Calculated properties

Formula	Space group	Theory	Result
LaNi$_{2}$Cu$_{2}$	I4/mmm, No. 139	r²SCAN	electrons per atom (filled shells, Cu 3d) 9.7; band centre from the Fermi level (filled shells, Cu 3d) -2.90 eV
Tl$_{2}$PtS$_{2}$	Pbam, No. 55	r²SCAN	electrons per atom (filled shells, Tl 6s) 1.8; band centre from the valence band top (filled shells, Tl 6s) -5.62 eV; electrons per atom (filled shells, Tl 6p) 1.0; electrons per atom (filled shells, Pt 5d) 8.6; band centre from the valence band top (filled shells, Pt 5d) -3.58 eV; electrons per atom (filled shells, S 3p) 4.5
Y$_{2}$Ag$_{2}$Al$_{3}$	C2/m, No. 12	r²SCAN	electrons per atom (filled shells, Y 4d) 2.1; band centre from the Fermi level (filled shells, Y 4d) -1.85 eV; electrons per atom (filled shells, Ag 4d) 9.7; band centre from the Fermi level (filled shells, Ag 4d) -5.57 eV; electrons per atom (filled shells, Al 3p) 2.5; band centre from the Fermi level (filled shells, Al 3p) -2.71 eV
Ta$_{3}$CuAl$_{2}$C	Fd$\bar{3}$m, No. 227	r²SCAN	electrons per atom (filled shells, Ta 5d) 4.0; band centre from the Fermi level (filled shells, Ta 5d) -3.05 eV; electrons per atom (filled shells, Cu 3d) 9.7; band centre from the Fermi level (filled shells, Cu 3d) -4.10 eV; electrons per atom (filled shells, Al 3p) 2.5; band centre from the Fermi level (filled shells, Al 3p) -3.81 eV
Sr2MgIr2Ga	Ibam	r²SCAN	electrons per atom (filled shells, Ir 5d) 8.6; band centre from the Fermi level (filled shells, Ir 5d) -1.80 eV; electrons per atom (filled shells, Ga 4s) 1.4; band centre from the Fermi level (filled shells, Ga 4s) -6.47 eV; electrons per atom (filled shells, Ga 4p) 2.2; band centre from the Fermi level (filled shells, Ga 4p) -3.50 eV
Na$_{3}$BaSr$_{2}$Sb$_{2}$As	Amm2, No. 38	r2SCAN+rVV10	electrons per atom (filled shells, Ba 5p) 6.0; band centre from the valence band top (filled shells, Ba 5p) -13.34 eV; electrons per atom (filled shells, Sb 5s) 1.8; band centre from the valence band top (filled shells, Sb 5s) -7.92 eV; electrons per atom (filled shells, Sb 5p) 4.9; band centre from the valence band top (filled shells, Sb 5p) -1.04 eV
CsPt(PO$_{4}$)$_{2}$	R$\bar{3}$, No. 148	r²SCAN	electrons per atom (filled shells, O 2p) 4.9; band centre from the Fermi level (filled shells, O 2p) -3.20 eV
Fe$_{6}$NiGe	C2/m, No. 12	r²SCAN	electrons per atom (filled shells, Ge 4p) 3.4; band centre from the Fermi level (filled shells, Ge 4p) -4.68 eV